Simulation summary

We ran LDA on ordered Si0.5Ge0.2Sn0.3 [Cm, monoclinic] (biaxially strained by +3% in the (001) plane) and found that its computed energy band gap is 0.00 eV.

When 3C-silicon carbide [F-43m, cubic] is calculated with vdW-DF-cx, the computed energy band gap is 1.33 eV. In experiments on SiC (F-43m), the band gap is 2.2 eV (3C, 298 K).

We ran GW (G0W0@PBE) on Al2As3Ga [I-4m2, tetragonal] (biaxially strained by -2% in the (001) plane) and found that its computed energy band gap is 1.89 eV.

We ran HSE06@PBE on W3MoTe8 [Pmm2] and found that its computed energy band gap is 1.16 eV.